Calculated properties

Q: What does HSE06 give for LiMo$_{2}$O$_{5}$(AsO$_{4}$) in Pmmn?
A: The ion-clamped dielectric constant is 3.16, the refractive index (RI) is 1.78, the birefringence is 0.172, the normal-incidence reflectivity from ε$_{∞}$ is 0.078 and the electronic polarizability volume is 18.4 Å³ per formula unit.

Task: estimate the r2SCAN and r2SCAN+rVV10 result for ZnGaAlTeSe$_{3}$ in P1.
Answer: ion-clamped dielectric constant 6.73, ionic dielectric constant 2.75, refractive index (RI) 2.60, birefringence 0.053, normal-incidence reflectivity from ε$_{∞}$ 0.197 and electronic polarizability volume 27.9 Å³ per formula unit

Q: What does r2SCAN and r2SCAN+rVV10 give for Rb$_{2}$PtSe$_{2}$ in Immm?
A: The ion-clamped dielectric constant is 5.42, the ionic dielectric constant is 2.77, the refractive index (RI) is 2.33, the birefringence is 0.882, the normal-incidence reflectivity from ε$_{∞}$ is 0.159 and the electronic polarizability volume is 20.4 Å³ per formula unit.

Q: What does r2SCAN give for LiAuF4 in C2/c?
A: The ion-clamped dielectric constant is 2.54, the ionic dielectric constant is 2.15, the refractive index (RI) is 1.59, the birefringence is 0.093, the normal-incidence reflectivity from ε$_{∞}$ is 0.052 and the electronic polarizability volume is 6.23 Å³ per formula unit.

Task: estimate the r2SCAN result for SrNiC$_{2}$ in Amm2.
Answer: ion-clamped dielectric constant 10.9, ionic dielectric constant 5.17, refractive index (RI) 3.30, birefringence 0.856, normal-incidence reflectivity from ε$_{∞}$ 0.287 and electronic polarizability volume 10.3 Å³ per formula unit

Task: estimate the r2SCAN result for Ba$_{7}$Sn(BO$_{3}$)$_{6}$ in R$\bar{3}$.
Answer: ion-clamped dielectric constant 3.11, ionic dielectric constant 8.39, refractive index (RI) 1.76, birefringence 0.006, normal-incidence reflectivity from ε$_{∞}$ 0.076 and electronic polarizability volume 46.9 Å³ per formula unit

Task: estimate the r2SCAN+U and HSE06 result for Mg8Mn3O11 in R-3m.
Answer: ion-clamped dielectric constant 3.38, ionic dielectric constant 9.13, refractive index (RI) 1.84, birefringence 0.017, normal-incidence reflectivity from ε$_{∞}$ 0.087 and electronic polarizability volume 22.7 Å³ per formula unit

Task: estimate the HSE06 result for Tb(HCO$_{2}$)$_{3}$ in R3m.
Answer: ion-clamped dielectric constant 2.86, refractive index (RI) 1.69, birefringence 0.018, normal-incidence reflectivity from ε$_{∞}$ 0.066 and electronic polarizability volume 11.3 Å³ per formula unit

Q: What does HSE06 give for Rb3Cd2Cl7 in I4/mmm?
A: The ion-clamped dielectric constant is 2.77, the refractive index (RI) is 1.66, the birefringence is 0.014, the normal-incidence reflectivity from ε$_{∞}$ is 0.062 and the electronic polarizability volume is 31.2 Å³ per formula unit.

Task: estimate the r2SCAN result for monoclinic BaSi$_{2}$O$_{5}$.
Answer: ion-clamped dielectric constant 2.62, ionic dielectric constant 5.69, refractive index (RI) 1.62, birefringence 0.025, normal-incidence reflectivity from ε$_{∞}$ 0.056 and electronic polarizability volume 10.2 Å³ per formula unit
As measured, BaSi2O5 (amorphous) has a refractive index of 1.61 (at 589 nm, glass).

Task: estimate the HSE06 result for MgCdO$_{2}$ in I$\bar{4}$2d.
Answer: ion-clamped dielectric constant 3.53, refractive index (RI) 1.88, birefringence 0.003, normal-incidence reflectivity from ε$_{∞}$ 0.093 and electronic polarizability volume 6.04 Å³ per formula unit

Task: estimate the r2SCAN result for Na5InS4 in P21/m.
Answer: ion-clamped dielectric constant 3.72, ionic dielectric constant 5.33, refractive index (RI) 1.93, birefringence 0.042, normal-incidence reflectivity from ε$_{∞}$ 0.100 and electronic polarizability volume 26.3 Å³ per formula unit

Task: estimate the r2SCAN result for Zn$_{4}$TeSe$_{2}$S in I$\bar{4}$2m.
Answer: ion-clamped dielectric constant 6.58, ionic dielectric constant 3.14, refractive index (RI) 2.57, birefringence 0.012, normal-incidence reflectivity from ε$_{∞}$ 0.193 and electronic polarizability volume 28.9 Å³ per formula unit

Task: estimate the HSE06 result for LiMnO$_{4}$·3H$_{2}$O in P6$_{3}$mc.
Answer: ion-clamped dielectric constant 2.81, refractive index (RI) 1.68, birefringence 0.076, normal-incidence reflectivity from ε$_{∞}$ 0.064 and electronic polarizability volume 11.8 Å³ per formula unit

Q: What does HSE06 give for lucabindiite (KAs$_{4}$O$_{6}$Cl)?
A: The ion-clamped dielectric constant is 3.43, the refractive index (RI) is 1.85, the birefringence is 0.287, the normal-incidence reflectivity from ε$_{∞}$ is 0.089 and the electronic polarizability volume is 22.2 Å³ per formula unit.

Task: estimate the HSE06 result for CuPS$_{3}$ in P4$_{2}$/mnm.
Answer: ion-clamped dielectric constant 5.56, refractive index (RI) 2.36, birefringence 0.335, normal-incidence reflectivity from ε$_{∞}$ 0.164 and electronic polarizability volume 15.2 Å³ per formula unit